Simulation summary

Crystal	Space group	System	Functional	Remark	Result	experiment
CsRbSrS2O8	R3m	-	HSE	-	calculated E_gap 7.6 eV	-
Ga3AlN3P	P3m1, No. 156	-	SG4	-	cell volume per atom 13 Å³ per atom	-
SrThBr6 (strontium thorium bromide)	R-3, No. 148	-	r²SCAN	-	lowest ω_opt(Γ) (< 0 if imaginary) 36.88 cm^-1	-
Y2Ir3Cu	R-3m	-	MACE-MPA-0 (machine-learned potential)	-	cell volume per atom 18 Å³ per atom	-
PtGaGe	F-43m	on the lattice of CoGaGe	rSCAN	-	density of states N(E) averaged over approximately EF ± 0.2 eV 0.284 states/eV per atom; ⟨vF⟩ 10.45 10⁵ m/s	-
Na2Hf2O5 (sodium hafnium oxide)	C2/m, No. 12	under uniaxial strain of -0.75% in the [100] direction	r²SCAN	without LO-TO splitting	highest optical phonon frequency at Γ 818 cm^-1	-
Ti2SiC	P4/mmm	-1% uniaxial strain along [100]	r²SCAN	-	lowest ω_opt(Γ) (< 0 if imaginary) -75.66 cm^-1	-
Rb2ZrCl6 (rubidium zirconium chloride)	P-3m1, No. 164	-	GW (G₀W₀@HSE06)	-	calculated direct gap Eg,dir 6.640 eV	-
SrAl2C2 (strontium aluminum carbide)	P-3m1, No. 164	+0.5% biaxial strain parallel to (0001)	GGA-PBEsol	-	calculated E_gap 0.4 eV	-
Pt-Cu compound PtCu3	Pm-3m, No. 221	-	BLYP	-	lowest ω_opt(Γ) (< 0 if imaginary) 111.5 cm^-1	-
SiGe	Cm, No. 8	under 3 GPa pressure	mTASK	-	calculated E_gap 1.1 eV	Si0.5Ge0.5 (alloy, amorphous): optical gap = 1.45 eV (film, hydrogenated a-Si,Ge:H, about 50 at.% Ge, glow discharge, Tauc plot)
KAl2NbO6 (potassium aluminum niobium oxide)	C2/m, No. 12	-	vdW-DF3-opt1	-	cell volume per atom 12 Å³ per atom	-
YSc3Al4Pb4	Cm	on the lattice of YSc3Al4Ge4	r²SCAN	-	lowest ω_opt(Γ) (< 0 if imaginary) 67.58 cm^-1	-
Ba4TeSe3	R-3m, No. 166	-	PET-MAD-S 1.6+D3(BJ) (machine-learned potential)	-	E_f -2.4 eV per atom	-
Cu2SnTe3 (copper tin telluride)	Imm2, No. 44	under 6 GPa pressure	HSE	-	cell volume per atom 26 Å³ per atom	-
TaAs (tantalum arsenide)	I4_1md, No. 109	-	GGA-PBEsol	-	arithmetic mean of the Voigt and Reuss shear moduli 100.8 GPa; Young's modulus (Voigt–Reuss–Hill average) 257.3 GPa; c11 321.2 GPa; c12 161.3 GPa; c13 126.7 GPa; c33 268.7 GPa	-
Ba-Co-Ga compound Ba2CoGa	R3m, No. 160	-	r²SCAN	without LO-TO splitting	highest optical phonon frequency at Γ 187 cm^-1	-
W-Mo-Rh compound W3Mo3Rh2	P-4m2, No. 115	-	PET-OMat-S (machine-learned potential)	-	E_f 0.1 eV per atom	-
Mg3SnTe4 (magnesium tin telluride)	P4/mmm, No. 123	-	DFT-LDA	doubtful: it includes the strain energy of another functional's geometry	E_f -0.7 eV per atom	-
Li2ThBr6 (lithium thorium bromide)	P-31m, No. 162	-	rVV10	without LO-TO splitting	highest optical phonon frequency at Γ 237 cm^-1	-
Ti-Ta-Nb-Mo compound TiTaNb2Mo4	R-3m, No. 166	-	PET-MAD-S 1.6 (machine-learned potential)	-	E_f -0.1 eV per atom	-
Hf2TiS4Se2	Cm, No. 8	-	N12	doubtful	relative permittivity εr (electronic contribution, averaged over directions) 12.90; isotropically averaged refractive index n(λ → ∞) 3.592	-
Na2TlInF6 (sodium thallium indium fluoride)	R3, No. 146	-	GGA-PBEsol	-	arithmetic mean of the Voigt and Reuss shear moduli 12.54 GPa; Young's modulus (Voigt–Reuss–Hill average) 33.39 GPa; c11 54.54 GPa; c12 28.75 GPa; c13 22.89 GPa	-
NbNi3	Pmmn	+2% uniaxial strain along [010], other dimensions held	r²SCAN	without LO-TO splitting	highest optical phonon frequency at Γ 256 cm^-1	-